B2 RhY (space group Pm-3m, cubic), -1.5% uniaxial strain along [001] | LDA | DOS near EF (about ±0.2 eV) 0.512 states/eV per atom | strain energy Es 0.172 meV atom⁻¹ | σ (uniaxial, tension positive) -0.820 GPa